Calculated properties

PBEsol predicts that Cu_2 cluster on TiN(111) with O at 100% of the next-layer N sites (adsorbed without reacting with the surface) (remark: the same calculation in r2SCAN+rVV10 missed its lab check; an idealized termination) has an energy of the heaped or upright form less the flat-lying form of 0.21 eV.